DFT results

| Compound | Space group | System | Method | Remark | Result |
|---|---|---|---|---|---|
| silanol-terminated SiO2 (α-cristobalite, (101) face) with 4.9 single ≡Si–OH sites per nm² | - | C atom (in C8H21HfN2O; bonded to 3 H and C; one of 4 alike) of the adsorbed product of the step O-Hf(NEt2)3* + H2O → O-Hf(NEt2)2(OH)* + HNEt2 (earlier: Hf(NEt2)4 binds at O-H and loses NEt2 as HNEt2), coverage 0.61 per nm² | r²SCAN on r²SCAN+rVV10 geometries | the product may have lower forms | atoms-in-molecules (AIM) charge on C in the ground state 0.05 e; Bader charge of C with the core hole (hole charge included) -1.10 e; increase in the adsorbate's Bader electron population with the core hole (an overestimate of the charge transfer) 0.08; initial-state ΔBE(C 1s) range across like atoms (max − min) 0.49 eV |
| bare α-Al2O3(0001) | - | C atom (bonded to 3 H and O) of intact adsorbed MeOH, coverage 0.73 per nm² | r²SCAN on r²SCAN+rVV10 geometries | - | atoms-in-molecules (AIM) charge on C in the ground state 0.37 e; Bader charge of C with the core hole (hole charge included) -0.61 e; increase in the adsorbate's Bader electron population with the core hole (an overestimate of the charge transfer) 0.12 |
| 0.25 ML O(hcp)/Ru(0001)-(2×2) | - | C atom (in C9H15Pt; bonded to 2 H and C, and to 2 Ru of the surface) of the adsorbed product of the step Pt(MeCp)Me3 → C9H15Pt* + H* (Pt(MeCp)Me3 dissociates at a C-H bond of the ring's methyl), coverage 0.99 per nm² | r²SCAN on r²SCAN+rVV10 geometries | the product may have lower forms | atoms-in-molecules (AIM) charge on C in the ground state -0.19 e; Bader charge of C with the core hole (hole charge included) -1.13 e; increase in the adsorbate's Bader electron population with the core hole (an overestimate of the charge transfer) 0.76 |
| 2×1-reconstructed Si(100) slab with both atoms of every dimer singly F-terminated | - | C atom (bonded to H and 2 C; one of 3 alike) of intact adsorbed pyridine, coverage 0.85 per nm² | r²SCAN on r²SCAN+rVV10 geometries | at best metastable, as a reacted form is lower | atoms-in-molecules (AIM) charge on C in the ground state 0.09 e; initial-state ΔBE(C 1s) range across like atoms (max − min) 0.33 eV |
| 4H-silicon carbide | - | oxygen-oxygen pair (O_i–O_i), 4H polytype, charge -2 | DFT (r2SCAN) | - | Bader charge on a single C atom at 2.8 Å from the defect centre -2.69 e; average net Bader charge of 2 carbon atoms at a distance of 3.0 Å from the defect centre -2.71 e; Bader charge on a single Si atom at 3.2 Å from the defect centre 2.73 e; Bader charge on a single C atom at 3.5 Å from the defect centre -2.71 e; Bader charge on a single C atom at 3.8 Å from the defect centre -2.71 e; Bader charge on a single Si atom at 3.9 Å from the defect centre 2.75 e |
| adsorbate-free Mo(110) | - | C atom (in C8H10O2Ru; bonded to O and Ru, and to 3 Mo of the surface; one of 2 alike) of the adsorbed product of the step Ru(dmbd)(CO)3 → Ru(dmbd)(CO)2* + CO* (dmbd = 2,3-dimethylbutadiene), coverage 0.89 per nm² | r²SCAN on r²SCAN+rVV10 geometries | the product may have lower forms | atoms-in-molecules (AIM) charge on C in the ground state -0.08 e; Bader charge of C with the core hole (hole charge included) -0.63 e; increase in the adsorbate's Bader electron population with the core hole (an overestimate of the charge transfer) 1.06; initial-state ΔBE(C 1s) range across like atoms (max − min) 0.16 eV |
| bare (001) surface of C54-TiSi2 | - | C atom (in C2H6In; bonded to 3 H and In, and to Ti of the surface) of reacted InMe3 (split into C2H6In (on Si and Ti) and CH3 (on Si)), coverage 0.64 per nm² | r²SCAN on r²SCAN+rVV10 geometries | the thin slab distorts; the surface is metastable, as it has a lower form; other products may be lower | atoms-in-molecules (AIM) charge on C in the ground state -0.46 e; Bader charge of C with the core hole (hole charge included) -1.24 e; increase in the adsorbate's Bader electron population with the core hole (an overestimate of the charge transfer) 0.57 |
| CuAu-I ordered GaInAs2 | P-4m2 | carbon-hydrogen pair (C_As–H_i), In and Ga in alternate (001) planes (the real alloy is mostly random), charge 0, atom: C with 1 H at 1.11 Å, 1 Ga at 2.00 Å and 2 In at 2.22 to 2.23 Å, part of the defect | DFT (r2SCAN) | - | QTAIM atomic charge of C in the ground state -0.90 e |
| bare monoclinic HfO2(-111) | - | C atom (bonded to 3 H and C; one of 2 alike) of intact adsorbed Ru(EtCp)2, coverage 0.76 per nm² | r²SCAN on r²SCAN+rVV10 geometries | - | atoms-in-molecules (AIM) charge on C in the ground state 0.01 e; Bader charge of C with the core hole (hole charge included) -1.10 e; increase in the adsorbate's Bader electron population with the core hole (an overestimate of the charge transfer) 0.08 |
| bare non-crystalline InGaZnO4 | - | C atom (bonded to 3 H and Al, and to In of the surface) of intact adsorbed AlMe3, coverage 0.86 per nm² | r²SCAN on r²SCAN+rVV10 geometries | one small patch, and a learned potential made the glass; at best metastable, as a reacted form is lower | atoms-in-molecules (AIM) charge on C in the ground state -0.67 e; Bader charge of C with the core hole (hole charge included) -1.34 e; increase in the adsorbate's Bader electron population with the core hole (an overestimate of the charge transfer) 0.22 |
| bare (100) face of TiN | - | C atom (bonded to O and 2 C, and to Ti of the surface) of intact adsorbed acetone, coverage 0.86 per nm² | r²SCAN on r²SCAN+rVV10 geometries | - | atoms-in-molecules (AIM) charge on C in the ground state 0.23 e; Bader charge of C with the core hole (hole charge included) -0.58 e; increase in the adsorbate's Bader electron population with the core hole (an overestimate of the charge transfer) 0.60 |
| adsorbate-free Cu(111) | - | C atom (bonded to 3 H and Si; one of 3 alike) of intact adsorbed SiHMe3, coverage 1.14 per nm² | r²SCAN on r²SCAN+rVV10 geometries | the hole is probably overscreened in this small cell | Bader charge of C with the core hole (hole charge included) -1.41 e; increase in the adsorbate's Bader electron population with the core hole (an overestimate of the charge transfer) 0.35 |
| gaseous bis(1-dimethylamino-2-methyl-2-propoxo)germanium (Ge(dmamp)2) | - | C atom (bonded to O and 3 C; C-O 1.41 Å, C-C 1.53 to 1.54 Å), isolated molecule | r²SCAN on r²SCAN+rVV10 geometries | - | atoms-in-molecules (AIM) charge on C in the ground state 0.63 e; Bader charge of C with the core hole (hole charge included) -0.46 e |
| gaseous triethylphosphine (PEt3) | - | C atom (bonded to 2 H, C and P; one of 3 alike), isolated molecule | r²SCAN on r²SCAN+rVV10 geometries | - | atoms-in-molecules (AIM) charge on C in the ground state -0.47 e; Bader charge of C with the core hole (hole charge included) -1.27 e |
| β-Si3N4(0001) with 6.0 NH2 and 6.0 NH per nm² | - | C atom (in C8H8O2Ru; bonded to H, 2 C and Ru; C-C 1.42 to 1.43 Å, C-Ru 2.16 Å; one of 2 alike) of the adsorbed product of the step Ru(chd)(CO)3 → Ru(chd)(CO)2* + CO (chd = 1,3-cyclohexadiene), coverage 0.67 per nm² | r²SCAN on r²SCAN+rVV10 geometries | the product may have lower forms | atoms-in-molecules (AIM) charge on C in the ground state -0.01 e; Bader charge of C with the core hole (hole charge included) -1.21 e; increase in the adsorbate's Bader electron population with the core hole (an overestimate of the charge transfer) 0.14 |
| bare (110) face of RuAl | - | C atom (bonded to 3 H and C) of intact adsorbed BuSH, coverage 1.00 per nm² | r²SCAN on r²SCAN+rVV10 geometries | at best metastable, as a reacted form is lower | atoms-in-molecules (AIM) charge on C in the ground state -0.03 e; Bader charge of C with the core hole (hole charge included) -1.13 e; increase in the adsorbate's Bader electron population with the core hole (an overestimate of the charge transfer) 0.42 |